DFT results

At the mBEEF level, rhombohedral GeSc2Se2Te2 in R-3m shows a ΔH_f of -0.61 eV per atom.

According to HSE06, trigonal Cu-In-Ni-Sn compound CuInNiSn2 in P3m1 (remark: doubtful: it includes the strain energy of another functional's geometry) has a ΔH_f of -0.01 eV per atom.

According to r²SCAN, tetragonal Co-Pt-Cu compound CoPt2Cu5 in I4/mmm has a ΔH_f of -0.04 eV per atom.

According to rev-vdW-DF2, rhombohedral MgSc2Te4 (magnesium scandium telluride) in R-3m has a ΔH_f of -1.09 eV per atom.

At the r²SCAN level, monoclinic La-Y-Pt-Cu compound La2Y2PtCu3 in Cm shows a ΔH_f of -0.48 eV per atom.

At the r²SCAN level, trigonal Hg3ZnS2Te2 in P3m1 shows a ΔH_f of -0.32 eV per atom.

At the LDA level, CrCoGe in P-62m (remark: doubtful: it includes the strain energy of another functional's geometry) shows a ΔH_f of -0.06 eV per atom.

At the LAK level, orthorhombic Ti-Ta-Al compound Ti2TaAl3 in Cmmm (remark: doubtful: it includes the strain energy of another functional's geometry) shows a ΔH_f of -0.40 eV per atom.

At the PBEsol level, orthorhombic Rh-Ru-Al compound Rh5RuAl6 in Cmmm shows a ΔH_f of -1.05 eV per atom.

According to r²SCAN, orthorhombic MgSn2P2 (magnesium tin phosphide) in Cmc2_1 (remark: doubtful: it includes the strain energy of another functional's geometry) has a ΔH_f of -0.21 eV per atom.

According to HSE06, orthorhombic Ag-Pt-Ni compound Ag5Pt4Ni in Pmmm (remark: doubtful: it includes the strain energy of another functional's geometry) has a ΔH_f of 0.03 eV per atom.

According to vdW-DF3-opt2, CsCl-type LaIn in Pm-3m has a ΔH_f of -0.53 eV per atom.

According to r²SCAN, trigonal SrFe2O6 (strontium iron oxide) in P-31m (remark: not the ground state) has a ΔH_f of -1.75 eV per atom.

According to r2SCAN+D3(BJ), rhombohedral Sb4SSe3Te2 in R3m has a ΔH_f of -0.21 eV per atom.

According to PBEsol, tetragonal Cu-Co-Al compound Cu2CoAl4 in P4/mmm has a ΔH_f of -0.30 eV per atom.

At the rev-vdW-DF2 level, Zn4SbP3Cl4 in Cm shows a ΔH_f of -0.68 eV per atom.